Within r²SCAN molecular dynamics, a struck Si lattice atom in N4Si3 (β-Si3N4 structure, bonded to 4 N, 182-atom cell at 0 K, kicked along [0.23 0.03 -0.26 1], 60° from pointing at a bonded neighbour, on a line that passes 1.2 Å from the N atom 3.4 Å ahead, one trajectory after a recoil of 35.7 eV) is found to have a time of maximum potential energy of 49.1 fs, a distance of the primary knock-on atom (PKA) from its initial position when the potential energy is highest of 3.66 Å, a shortest N-N interatomic distance in the supercell during the trajectory of 2.45 Å, a minimum N–Si distance reached in the cell of 1.41 Å and a shortest Si-Si interatomic distance in the supercell during the trajectory of 1.88 Å. Within r²SCAN molecular dynamics, a struck Si lattice atom in Si [Fd-3m] (bonded to 4 Si, 144-atom cell at 0 K, kicked along [0.72 1 0.27], 24° from pointing at a bonded neighbour, on a line that passes 1.0 Å from the Si atom 2.1 Å ahead, one trajectory after a recoil of 20.6 eV) is found to have a time of maximum potential energy of 100.5 fs, a distance of the primary knock-on atom (PKA) from its initial position when the potential energy is highest of 2.67 Å and a shortest Si-Si interatomic distance in the supercell during the trajectory of 1.63 Å.